Simulation summary

previously adsorbate-free (111) face of Cu2O loaded with 9.7 HBr per square nanometer, 1.24 nm² cell
functional: r²SCAN+rVV10
remark: a rebuilt layer, which a real surface needn't reach; from a provisional projection
mean ICOHP of the intact back bonds to Cu, O before the modification (surface Cu bonded to 1 Br of the added atoms): -1.43 eV
mean ICOHP of the intact back bonds to Cu, O after the modification (surface Cu bonded to 1 Br of the added atoms): -1.38 eV